Simulation summary

transition-state theory on ωB97M-V//r2SCAN+rVV10 gives the reaction tBuCOOH → O2CtBu* + H* (by O-H scission, opening one of the surface's Si-O bonds; tBuCOOH = pivalic acid) on methylated amorphous SiO2 (a model of SiOCH), with 2.8 Si-CH3 and 1.4 OH per nm² (1.45 nm² cell, gas at 10 Pa) (remark: r2SCAN+rVV10 missed its lab check on sticking probabilities; one patch of a glass that a learned potential made; the product can fall back, so it assumes a further step that takes 1 s; the slab may have a lower form; with estimated vibrations) a log10 of the net rate per site in s⁻¹, ignoring competing reactions (150 °C) of -5.9, a log10 of the net rate per site in s⁻¹, ignoring competing reactions (250 °C) of -7.5, a log10 of the net rate per site in s⁻¹, ignoring competing reactions (350 °C) of -8.6 and a log10 of the net rate per site in s⁻¹, ignoring competing reactions (450 °C) of -9.4.

transition-state theory on r2SCAN+rVV10 gives the reaction MoO2Cl2 → MoO2Cl* + Cl* at a full inhibitor layer of bis(dimethylamino)dimethylsilane (bound by SiMe2(NMe2)2 → SiC6H17N2* + ½ H2; 1.9 per nm²) on Ru(0001) (clean surface) (1.57 nm² surface unit cell, gas-phase pressure of 10 Pa) (remark: not checked against measurements; from a constrained structure, not a true saddle; the adsorbed precursor is ionized, so this holds only at about one per cell; the inhibitors move aside, over an unknown barrier; the top may be a constrained point on the way into the layer; with estimated vibrations) a log10 of the net rate per site in s⁻¹, ignoring competing reactions (250 °C) of 4.2, a log10 of the net rate per site in s⁻¹, ignoring competing reactions (400 °C) of 3.9 and a log10 of the net rate per site in s⁻¹, ignoring competing reactions (550 °C) of 3.3.

transition-state theory on rev-vdW-DF2//r2SCAN+rVV10 gives the reaction [CH3O3S]* + Ru(EtCp)2 → EtCp* + [CH3O3S]Ru(EtCp) (Ru(EtCp)2 = bis(ethylcyclopentadienyl)ruthenium) at a full inhibitor layer of methanesulfonic acid (bound by MeSO3H + NH2* → CH3SO3* + NH3; 3.4 per nm²) on a-Si3N4 with an areal density of 4.3 per nm² for NH2 and 4.3 per nm² for NH (1.16 nm² surface unit cell, gas-phase pressure of 10 Pa) (remark: not checked against measurements; from a constrained structure, not a true saddle; its edge-sharing tetrahedra may be unusually reactive; one patch of a glass that a learned potential made; the final products' energy is unknown; the slab has a lower form; with estimated vibrations) a log10 of the net rate per site in s⁻¹, ignoring competing reactions (150 °C) of -64.1, a log10 of the net rate per site in s⁻¹, ignoring competing reactions (250 °C) of -52.1 and a log10 of the net rate per site in s⁻¹, ignoring competing reactions (350 °C) of -44.0.

transition-state theory on rev-vdW-DF2//r2SCAN+rVV10 gives the reaction [C5HF6O2]* + MoCl5 → Cl* + [C5HF6O2]MoCl4* at a full inhibitor layer of hexafluoroacetylacetone (enol) (bound by Hhfac + OH* → C5HO2F6* + H2O; 2.7 per nm²) on amorphous Al2O3 with 7.2 OH per nm² (1.11 nm² cell, gas at 10 Pa) (remark: not checked against measurements; from a constrained structure, not a true saddle; one patch of a glass that a learned potential made; the final products' energy is unknown; the slab has a lower form; with estimated vibrations) a log10 of the net rate per site in s⁻¹, ignoring competing reactions (250 °C) of -34.8, a log10 of the net rate per site in s⁻¹, ignoring competing reactions (400 °C) of -27.6 and a log10 of the net rate per site in s⁻¹, ignoring competing reactions (550 °C) of -23.0.

transition-state theory on HSE06-D3(BJ)//r2SCAN+rVV10 gives the reaction Ru(EtCp)* + H2 → RuH(EtCp)* + H* (with that H on an atom that held the fragment) on amorphous HfO2 with 6.7 OH per nm², carrying the product of O-H* + Ru(EtCp)2 → O-Ru(EtCp)* + EtCpH (1.19 nm² cell, gas at 10 Pa) (remark: not checked against measurements; one patch of a glass that a learned potential made; the adsorbed molecule has a nearly broken bond; the product can fall back, so it assumes a further step that takes 1 s; the reference surface relaxed to a lower form; with estimated vibrations) a log10 of the net rate per site in s⁻¹, ignoring competing reactions (150 °C) of -17.1, a log10 of the net rate per site in s⁻¹, ignoring competing reactions (250 °C) of -15.9, a log10 of the net rate per site in s⁻¹, ignoring competing reactions (350 °C) of -15.0 and a log10 of the net rate per site in s⁻¹, ignoring competing reactions (450 °C) of -14.4.

transition-state theory on optB88-vdW//r2SCAN+rVV10 predicts that the reaction [CH3O3S]* + Hf(NMe2)4 → NMe2* + [CH3O3S]Hf(NMe2)3* (Hf(NMe2)4 = tetrakis(dimethylamido)hafnium) at a full inhibitor layer of methanesulfonic acid (bound by MeSO3H → CH3SO3* + ½ H2; 6.1 per nm²) on W(110) (clean surface) (1.48 nm² surface unit cell, gas-phase pressure of 10 Pa) (remark: not checked against measurements; an inhibitor lifts off the surface, over an unknown barrier; from a constrained structure, not a true saddle; includes a rearrangement of the surface; the final products' energy is unknown; with estimated vibrations) has a log10 of the net rate per site in s⁻¹, ignoring competing reactions (150 °C) of -77.3, a log10 of the net rate per site in s⁻¹, ignoring competing reactions (250 °C) of -63.8 and a log10 of the net rate per site in s⁻¹, ignoring competing reactions (350 °C) of -54.6.